Computed values

GdRu2Si(130) [Cmcm, orthorhombic] | DFT-r2SCAN | workfunction: 3.75 eV
Cu24Al7Te [Pm-3m], (110) surface | DFT-r2SCAN | workfunction: 4.33 eV
HgSnBi2 [Pmmn], (001) surface | r2SCAN+rVV10 | workfunction: 4.32 eV